{"compound": "Si: silicon with 1 Al, 1 Si and 1 H added, in charge state +2, structure c7b8d5", "method": "DFT (r2SCAN)", "relative energy (starting structure = 0) [eV]": -0.69}